DFT results

1. PdCu3 (space group #194), (10-10)-oriented surface, 9.0 Å film: r2SCAN+D3(BJ) WF 4.9 eV
2. CaNi2O5 (space group #59), (100)-oriented surface, 7.2 Å film: DFT (PBEsol) E_vac − E_VBM 5.1 eV